Q: What does scalar-relativistic LDA give for a free pair of neutral sulfur and tin atoms (head-on approach along the lowest potential curve found, at the stated c.m. energy) (remark: not checked against measurements)?
A: The r_min at 1 eV is 1.669 Å, the r_min at 3 eV is 1.624 Å, the r_min at 10 eV is 1.507 Å, the r_min at 30 eV is 1.319 Å, the r_min at 100 eV is 1.045 Å and the r_min at 300 eV is 0.805 Å.

Task: estimate the DFT-LDA result for Sc-doped wurtzite AlN with Sc on 33.3% of cation sites ((0001)-oriented film at +2% biaxial strain, single Al32Sc16N48 special quasirandom structure) (remark: not checked against measurements).
Answer: longitudinal acoustic velocity along c (open circuit) 8.27 km s⁻¹

Q: What does r²SCAN+rVV10 give for the reaction O-H* + Hf(OiPr)4 → O-Hf(OiPr)3* + iPrOH (Hf(OiPr)4 = tetraisopropoxohafnium) at a full inhibitor layer of bis(dimethylamino)dimethylsilane (bound by SiMe2(NMe2)2 + H* → SiC4H12N* + C2H7N; 2.1 per nm²) on OH-terminated amorphous SiO2 (4.1 OH nm⁻²) (1.45 nm² supercell) (remark: an unconfirmed saddle; one patch of a glass that a learned potential made; the slab has a lower form)?
A: The Bader atomic charge of the H atom taking part in the reaction, at the transition state is 0.65 e and the Bader atomic charge of the Hf atom taking part in the reaction, at the transition state is 2.66 e.

Task: estimate the rev-vdW-DF2 result for the band of the rock of SiH2 bonded to two Si (the lower in wavenumber of 2 such; one mode per cell) at the reacting site before the step H* + H* → H2(g) (with both atoms from the first of two neighbouring top atoms that aren't dimerised (SiH-H and SiH-H); each site atom also has an outer H) on H-covered Si(001)-2×1 (2.4 nm² cell) (remark: less sure, as it couples to atoms that were held).
Answer: band position (harmonic approximation) 368 1/cm

Task: estimate the r²SCAN on r²SCAN+rVV10 geometries result for a C atom (in C6H19N2Si, which has no bond to the surface; bonded to 3 H and Si; C-Si 1.87 Å) of reacted SiMe2(NMe2)2 (turned into C6H19N2Si (with H from the slab, with no bond to the surface)) on O/TiN(111) (1 ML in bulk-continuation N sites, 1/3 of the O present as OH) (coverage 1.08 × 10¹⁴ cm⁻²) (remark: an idealized termination; other products may be lower).
Answer: ground-state QTAIM charge of C -0.71 e

Q: What does a collision-limit estimate on CCSD(T)//PBE0-D3(BJ) give for the gas-phase reaction Nb(iPr)Cl4 → NbCl4 + iPr (remark: not checked against measurements)?
A: The log10 of an upper bound on the high-pressure rate constant in s⁻¹ at 200 °C is 2.9, the log10 of an upper bound on the high-pressure rate constant in s⁻¹ at 300 °C is 5.8 and the log10 of an upper bound on the high-pressure rate constant in s⁻¹ at 400 °C is 7.8.

Task: estimate the ωB97M-V//ωB97X-D3(BJ) result for the gas-phase addition MoO2Cl2 + H2O → MoO(OH)2Cl2.
Answer: Eckart κ(T) for the highest transition state at T = 100 °C 5, Eckart κ(T) for the highest transition state at T = 200 °C 2.5, Eckart κ(T) for the highest transition state at T = 300 °C 1.8 and Eckart κ(T) for the highest transition state at T = 400 °C 1.5

Q: What does HISS give for a gallium-for-phosphorus substitution (Ga_{P}) in cubic indium(III) phosphide (space group F-43m, cubic) (spin magnetic moments of 2 and 1 μB in charge states 0 and -1, respectively) (remark: the spin is unsure; the carrier changes its orbital on the way; such barriers missed their lab check, and real ones can be far lower)?
A: The nonradiative electron capture barrier in the Marcus approximation, charge state 0 before capture is 0.20 eV and the activation barrier for capture of a hole at charge -1, Marcus model is 0.36 eV.

Task: estimate the r²SCAN-D4/SMD//B3LYP-D4 with no outer waters result for the aqueous conversion of [VOF2(OH)(H2O)2] (distorted octahedral, singlet) to [VOF2(OH)] (tetrahedral, singlet) (balanced with H2O(l)) (remark: not checked against measurements).
Answer: Gibbs energy change under standard-state conditions at 25 °C 5.3 kJ/mol

Q: What does transition-state theory with Eckart tunneling on r²SCAN-D4//ωB97X-D3(BJ) give for the gas-phase reaction Si(CH3)2(N(CH3)2)2 + SiH(OSiH3)3 → SiH(CH3)2(N(CH3)2) + Si(OSiH3)3(N(CH3)2) (second reactant: a molecular model of a hydride; surface modeled: silica) (remark: not checked against measurements)?
A: The base-10 logarithm of the limiting high-pressure rate constant k∞ in cm³ molecule⁻¹ s⁻¹ at 100 °C is -31.1, the base-10 logarithm of the limiting high-pressure rate constant k∞ in cm³ molecule⁻¹ s⁻¹ at 200 °C is -28.2, the base-10 logarithm of the limiting high-pressure rate constant k∞ in cm³ molecule⁻¹ s⁻¹ at 300 °C is -26.3 and the base-10 logarithm of the limiting high-pressure rate constant k∞ in cm³ molecule⁻¹ s⁻¹ at 400 °C is -24.9.

Q: What does HSE06 on r²SCAN geometries give for an In atom (neighbours O at 2.09, 2.10, 2.16 and 2.18 Å; nearest metal In at 3.31 Å; 1.98 Å from the defect) with the most spin in its sphere at an O vacancy (charge +1; the missing O was bonded to 4 In; nearest metals In at 2.0 Å, In at 2.2 Å, In at 2.3 Å, In at 2.7 Å and In at 3.4 Å) in amorphous In2O3 (remark: a learned potential made the glass; it may ionize in a larger cell; this form is never the stable one in HSE06)?
A: The s-orbital spin population in the atom's PAW sphere is 0.067 electrons, the p contribution to the atom's net spin in its projector augmented-wave (PAW) sphere is 0.044 electrons and the d-orbital spin population in the atom's PAW sphere is 0.008 electrons.

Task: estimate the r²SCAN+rVV10 result for the reaction Hf(NMe2)4 → Hf(NMe2)3* + NMe2* (dissociative adsorption) on adsorbate-free Ir(111) (1.02 nm² surface cell) (remark: not checked against measurements).
Answer: ΔE_ads before reaction (negative if bound) -4.11 eV, energy change on going from the separated reactants to the product -3.57 eV and ΔE_rxn from the separated reactants to the product, at the most favourable site found -3.97 eV

Q: What does harmonic transition-state theory on RPBE//rev-vdW-DF2 give for the reaction CHCCHCHC* → CCHCHC* + CH* on W(110)?
A: The log10(k1/s⁻¹), forward step, T = 200 °C is 4.0, the log10(k1/s⁻¹), forward step, T = 300 °C is 5.7, the log10(k1/s⁻¹), forward step, T = 400 °C is 6.9 and the base-10 logarithm of the per-site reverse rate constant in s⁻¹ at 300 °C and unit coverages is 0.9.

Task: estimate the rev-vdW-DF2 result for the reaction Mo(PhEt)2* + O* → Mo(cyclo[C(CHCH3)CHCHCHCHCH])(PhEt)* + OH* on Mo(110) (PhEt: ethylbenzene) (remark: this method puts whole depositions too far uphill).
Answer: ΔE of reaction with adsorbates at infinite separation -2.42 eV

Task: estimate the spin-polarized r²SCAN+rVV10 on geometries relaxed without spin result for a shorted capacitor of tetragonal (P4mm) KNbO3 (001) between SrO-ended SrMoO3(001) electrodes (17 cation planes thick, ending in NbO2, cubic perovskite SrMoO3 strained to fit the film, abrupt single-domain model) (remark: the same calculation in r2SCAN+rVV10 missed its lab check; sensitive to the k-mesh; carriers spilled into the film in r2SCAN+rVV10, so barriers and fields reflect a pinned band edge, not the interface; rough, as the potential in the film isn't linear; includes any change in the interface's bonding).
Answer: change in electron barrier height on polarisation reversal (pointing away from the electrode minus towards it) -0.03 eV

Task: estimate the r²SCAN+rVV10//rev-vdW-DF2 result for AlClI on Al/Rh-terminated RhAl(110) (remark: the same calculation in rev-vdW-DF2 missed its lab check; a pose with a barely broken bond is lower; some starts fell apart, so it may be short-lived).
Answer: formation energy taking Al(s), HCl(g), HI(g) and H2(g) as the reference states -4.27 eV

Task: estimate the r2SCAN meta-GGA result for HfO2:Sn (3.12 cat%) in the monoclinic P21/c phase (zero pressure, one Hf31SnO64 SQS) (remark: not checked against measurements).
Answer: ΔE vs. Pca2_1 -59.4 meV per formula unit

Q: What does PBEsol on HSE06 geometries give for a hafnium–oxygen defect pair (Hf_{In}–O_{i}) in indium gallium zinc oxide (space group P2/m, monoclinic) (Ga and Zn ordered in rows, charge +2, spin 1/2, on the In site with 6 O at a mean 2.19 Å, about Cs symmetry, nucleus: In with 6 O at 2.16 to 2.24 Å, 4.76 Å from the atom with the most spin)?
A: The e²Qq/h of ¹¹⁵In is 181 MHz and the Voronoi spin population of the atom is 0.000 electrons.

Q: What does PBEsol on HSE06 geometries give for an O vacancy with added F (charge +1; 1.3 Å into the amorphous InGaZnO4 from the interface; nearest its centre are F at 0.0 Å, Ga at 1.9 Å and In at 2.2 Å) in a stack of amorphous SiO2 on amorphous InGaZnO4 (remark: atoms' shifts narrowly missed their lab check; one small model of the interface; includes a wider rearrangement of the stack)?
A: The defect-induced initial-state O 1s core-level shift for one atom 3.0 Å from the defect center is 0.42 eV, the defect-induced initial-state In 3d core-level shift for one atom 3.0 Å from the defect center is 0.79 eV, the defect-induced initial-state Zn 2p core-level shift for one atom 3.1 Å from the defect center is 0.06 eV, the mean initial-state O 1s core-level shift (CLS) in binding energy due to the defect for 2 atoms at 3.1 Å from its centre (lower in value of 2 inequivalent sets there) is 0.19 eV, the defect-induced initial-state O 1s binding-energy shift for one atom 3.1 Å from the defect center (higher-valued of 2 site types at that distance) is 0.27 eV and the defect-induced initial-state O 1s core-level shift for one atom 3.2 Å from the defect center is 0.63 eV.

Task: estimate the HSE06 + a hydrogenic model with r²SCAN's band mass result for sodium in an interstitial position (Na_{i}) in wurtzite indium(III) nitride (space group P63mc, hexagonal) (remark: an unsure finite-size correction; a lower state may be missing; this method missed its lab check).
Answer: (+/0) charge transition level above the VBM 0.68 eV and donor ionization energy (+/0) 0.00 eV

Q: What does DFT (PBEsol) give for a 5-atom Ni cluster on θ-TaN(0001), with a full layer of NH in the places of the next N (unreacted with the surface) (remark: the same calculation in r2SCAN+rVV10 missed its lab check; a lower flat form between the capping groups may have been missed; a much lower form may have been missed; rests on an intact structure that is metastable against reacting with the surface; the program warned about an electronic state; the flat form may be barely stable, or a saddle; an idealized termination)?
A: The energy of the heaped or upright form less the flat-lying form is -3.79 eV.

Task: estimate the LDA on r²SCAN+rVV10 geometries result for Ta in place of Hf paired with N in place of O at the 180° domain wall on (010) in polar orthorhombic (Pca21) Hf0.5Zr0.5O2 (with the tetragonal pattern reversed and the polar layers in register, which is locally Pbca, cations ordered in planes that alternate along c, charge 0, defect at (0, 0, 0) and (0.25, -0.25, 0.25) of the non-polar parent's cell, 3-fold O site, one defect per 53 Å² of wall) (remark: not checked against measurements).
Answer: defect–domain-wall binding energy (positive = attractive) 0.079 eV and defect energy offset between the two domains, magnitude 0.000 eV

Q: What does r²SCAN+rVV10 give for Pca2₁ Hf0.5Zr0.5O2 with 6.25% Al on cation sites, compensated by vacancies on 1.56% of O sites ((001) film, -3% biaxial strain, Hf15Zr15Al2O63 SQS cell, homogeneous polarization switching with polar and spacer layers interchanged)?
A: The saddle-point volume per cation site is 31.85 Å³ and the computed band gap (at the transition state) is 4.01 eV.

Q: What does PBEsol ΔSCF on HSE06 geometries give for an O atom (bonded to 3 Al at 1.76 to 1.87 Å; 1.9 Å from the defect's centre; 3.9 Å into the amorphous Al2O3 from the interface at the Ga face (0001) of GaN) at an O vacancy (charge 0; 2.7 Å into the amorphous Al2O3 from the interface at the Ga face (0001) of GaN) in a stack of GaN(0001)–Al2O3 interface structure (remark: atoms' shifts narrowly missed their lab check; one small model of the interface; the glass has partly ordered)?
A: The core-level shift (CLS) of O 1s from its mean binding energy inside the pristine (defect-free) amorphous Al2O3 is 0.04 eV, the initial-state term of the O 1s XPS chemical shift, measured from the mean peak position within the amorphous Al2O3 layer of the model without the defect is 0.38 eV and the O 1s CLS, screening part (ref. mean line inside defect-free a-Al2O3) is -0.34 eV.